- WRh3 [P63/mmc]: r2SCAN phonon-limited resistivity at 300 K 22 μΩ cm